DFT results

W (wolfram) (space group Im-3m, no. 229), interstitial I, most favorable site, I coordination: 9 W, host W off-lattice; r2SCAN; smallest ħω of the three localized I modes in a rigid host lattice: 21 meV; second-lowest of the three local vibrational mode energies of I (host atoms fixed): 34 meV; highest of the three localised-mode energies of iodine (frozen host): 40 meV
TiN (titanium(III) nitride) (space group Fm-3m, no. 225), I at a vacancy trap on the N sublattice, I coordinated by 6 Ti and 12 N; r2SCAN; smallest ħω of the three localized I modes in a rigid host lattice: 30 meV; second-lowest of the three local vibrational mode energies of I (host atoms fixed): 30 meV; highest of the three localised-mode energies of iodine (frozen host): 30 meV